First-principles data

Within transition-state theory on r²SCAN+rVV10 (no better than guessing on published processes), the initial uptake of dicarbonyl(cyclopentadienyl)(ethyl)ruthenium with no inhibitor on bare cubic TaN(100), distorted versus amorphous SiO2 with 4.1 OH per nm² (precursor at 10 Pa) (remark: this method missed its lab check on sticking probabilities; first steps on ideal surfaces, not a film's selectivity; one patch of a glass that a learned potential made; the slab has a lower form; this approach missed its lab check on selectivity; uptake on SiO2 is rough; uptake on TaN(100) may be too high) is found to have a log10 of the uptake rate on TaN(100) over that on SiO₂ at 150 °C of 6.3, a log10 of the uptake rate on TaN(100) over that on SiO₂ at 250 °C of 6.1 and a log10 of the uptake rate on TaN(100) over that on SiO₂ at 350 °C of 5.9.